We ran HSE06 on r2SCAN geometries on an O atom (bonded to 1 Ga and 2 Zn; 3.26 Å from the defect) at an O vacancy (charge +2; the missing O was bonded to 1 In and 2 Zn; nearest metals Zn at 1.9 Å, Zn at 2.2 Å, Zn at 2.6 Å, In at 3.0 Å and In at 3.4 Å) in a-InGaZnO (In:Ga:Zn = 1:1:4) (remark: such values missed their lab check; a learned potential made the glass) and found that its ¹⁷O quadrupolar coupling constant C_Q is 3.96 MHz.
We ran r2SCAN with semicore states on an O atom (bonded to 1 Ga and 3 Zn at 1.87 to 2.12 Å) in amorphous gallium-zinc oxide (1:1 Ga:Zn) (sample 8, generated by quenching, no defect introduced) (remark: such values missed their lab check; a learned potential made the glass) and found that its ¹⁷O quadrupolar coupling constant C_Q is 2.43 MHz.
We ran LAK on r2SCAN geometries on an O atom (bonded to 2 In and 1 Ga; to 3 In and 1 Ga without the defect; 2.86 Å from the defect) at interstitial H (charge -1; as a hydroxyl; nearest metals Zn at 2.3 Å, In at 2.6 Å, Ga at 2.8 Å, In at 2.9 Å and Zn at 3.0 Å) in a-InGaZnO (In:Ga:Zn = 5:1:3) (remark: such values missed their lab check; a learned potential made the glass; it may ionize in a larger cell; metals trap two of the electrons, and in HSE06 such forms are almost never as stable as charge +1) and found that its ¹⁷O quadrupolar coupling constant C_Q is -2.34 MHz.
We ran HSE06 on r2SCAN geometries on an O atom (bonded to 1 In and 2 Ga; 3.76 Å from the defect) at an O vacancy (charge +2; the missing O was bonded to 1 In and 2 Ga; nearest metals In at 1.8 Å, Ga at 2.2 Å, Ga at 2.5 Å, In at 3.2 Å and Ga at 3.5 Å) in amorphous In-Ga-Zn oxide (In:Ga:Zn = 1:4:1) (remark: such values missed their lab check; a learned potential made the glass; includes a lasting rearrangement of the glass) and found that its ¹⁷O quadrupolar coupling constant C_Q is 6.31 MHz.
When an O atom (bonded to 2 In and 2 Zn; 1.93 Å from the defect) at an O vacancy (charge +2; the missing O was bonded to 3 In and 1 Zn; nearest metals In at 2.0 Å, Zn at 2.3 Å, In at 2.4 Å, In at 2.7 Å and In at 3.5 Å) in amorphous indium-zinc oxide (1:3 In:Zn) is calculated with HSE06 on r2SCAN geometries (remark: such values missed their lab check; a learned potential made the glass; includes a lasting rearrangement of the glass), the ¹⁷O quadrupolar coupling constant C_Q is -2.28 MHz.
When an O atom (bonded to 1 Ga and 2 Zn; 3.88 Å from the defect) at an O vacancy holding two H (charge +2; as one H on metal and a hydroxyl; the missing O was bonded to 3 In and 1 Zn; nearest metals In at 2.1 Å, In at 2.1 Å, Zn at 2.5 Å, In at 2.6 Å and Zn at 3.2 Å) in a-InGaZnO (In:Ga:Zn = 2:1:3) is calculated with HSE06 on r2SCAN geometries (remark: such values missed their lab check; a learned potential made the glass), the ¹⁷O quadrupolar coupling constant C_Q is 4.42 MHz.
When an O atom (bonded to 4 In; 2.59 Å from the defect) at an O vacancy holding two H (charge +2; as one H on metal and a hydroxyl; the missing O was bonded to 3 In and 1 Zn; nearest metals In at 2.1 Å, In at 2.1 Å, In at 2.6 Å, Zn at 2.9 Å and In at 3.2 Å) in amorphous indium-zinc oxide (2:1 In:Zn) is calculated with HSE06 on r2SCAN geometries (remark: such values missed their lab check; a learned potential made the glass), the ¹⁷O quadrupolar coupling constant C_Q is -2.13 MHz.
When an O atom (bonded to 3 Ga; 3.19 Å from the defect) at an O vacancy holding one H (charge +1; as H on metal; the missing O was bonded to 3 Ga; nearest metals Ga at 1.8 Å, Ga at 2.2 Å, Ga at 2.3 Å, Ga at 3.1 Å and Ga at 3.6 Å) in amorphous Ga2O3 is calculated with r2SCAN (remark: such values missed their lab check; a learned potential made the glass), the ¹⁷O quadrupolar coupling constant C_Q is 3.80 MHz and the electric field gradient asymmetry parameter is 0.34.
When an O atom (bonded to 3 In and 1 Ga at 1.87 to 2.60 Å) in amorphous indium-gallium oxide (1:1 In:Ga) (sample 8, generated by quenching, no defect introduced) is calculated with r2SCAN with semicore states (remark: such values missed their lab check; a learned potential made the glass), the ¹⁷O quadrupolar coupling constant C_Q is 3.55 MHz.
When an O atom (bonded to 1 Ga and 2 Zn at 1.80 to 1.98 Å) in a-InGaZnO (In:Ga:Zn = 2:1:2) (sample 6, generated by quenching, no defect introduced) is calculated with r2SCAN with semicore states (remark: such values missed their lab check; a learned potential made the glass), the ¹⁷O quadrupolar coupling constant C_Q is 5.17 MHz.
We ran r2SCAN with semicore states on an O atom (bonded to 3 Ga at 1.82 to 1.93 Å) (the higher in coupling of 2 such) in amorphous Ga-Zn oxide (Ga:Zn = 5:1) (defect-free, quenched sample 3) (remark: such values missed their lab check; a learned potential made the glass) and found that its ¹⁷O quadrupolar coupling constant C_Q is 5.72 MHz.
We ran LAK on r2SCAN geometries on an O atom (bonded to 2 In and 1 Zn; 3.20 Å from the defect) at an O vacancy with one H 2.4 Å away (charge -1; as H on metal; the missing O was bonded to 1 In, 1 Ga and 2 Zn; the metals nearest to the vacant site are Zn at 1.5 Å, Zn at 1.6 Å, In at 2.0 Å, Ga at 3.0 Å and Ga at 3.6 Å) in a-InGaZnO (In:Ga:Zn = 1:1:2) (remark: such values missed their lab check; a learned potential made the glass; it may ionize in a larger cell; metals trap two of the electrons, and in HSE06 such forms are almost never as stable as charge +1; includes a lasting rearrangement of the glass) and found that its ¹⁷O quadrupolar coupling constant C_Q is 6.13 MHz.
We ran LAK on r2SCAN geometries on an O atom (bonded to 2 In and 1 Ga at 1.79 to 2.13 Å) in amorphous In-Ga oxide (In:Ga = 3:1) (defect-free, quenched sample 5) (remark: such values missed their lab check; a learned potential made the glass) and found that its ¹⁷O quadrupolar coupling constant C_Q is 5.13 MHz.
When an O atom (bonded to 2 In and 2 Ga; 3.94 Å from the defect) at an O vacancy (charge +2; the missing O was bonded to 1 In and 2 Ga; nearest metals In at 1.9 Å, Ga at 2.2 Å, Ga at 2.7 Å, Ga at 3.4 Å and Ga at 3.5 Å) in a-InGaZnO (In:Ga:Zn = 3:2:1) is calculated with LAK on r2SCAN geometries (remark: such values missed their lab check; a learned potential made the glass; includes a lasting rearrangement of the glass), the ¹⁷O quadrupolar coupling constant C_Q is 3.05 MHz.
When an O atom (bonded to 1 In and 3 Zn; 2.89 Å from the defect) at interstitial H (charge -1; as a hydroxyl; nearest metals Zn at 2.4 Å, In at 2.4 Å, Zn at 2.4 Å, In at 2.5 Å and Zn at 2.9 Å) in a-InGaZnO (In:Ga:Zn = 5:1:6) is calculated with LAK on r2SCAN geometries (remark: such values missed their lab check; a learned potential made the glass; the structure isn't a minimum in HSE06; it may ionize in a larger cell; metals trap two of the electrons, and in HSE06 such forms are almost never as stable as charge +1), the ¹⁷O quadrupolar coupling constant C_Q is 1.49 MHz.
When an O atom (bonded to 1 Ga and 2 Zn; 3.42 Å from the defect) at interstitial H (charge -1; as a hydroxyl; nearest metals Zn at 2.5 Å, Zn at 2.5 Å, Ga at 2.6 Å, Ga at 2.6 Å and Ga at 2.9 Å) in a-InGaZnO (In:Ga:Zn = 1:2:1) is calculated with LAK on r2SCAN geometries (remark: such values missed their lab check; a learned potential made the glass; metals trap two of the electrons, and in HSE06 such forms are almost never as stable as charge +1; includes a lasting rearrangement of the glass), the ¹⁷O quadrupolar coupling constant C_Q is 4.39 MHz.